According to r2SCAN+D3(BJ), CClF3 (Cmc21) (pressurized to 2 GPa) has a calculated bandgap energy of 7.19 eV.

According to r2SCAN meta-GGA, In2N (P63mc) has a lowest zone-centre optic mode frequency (negative when imaginary) of 34.20 cm^-1.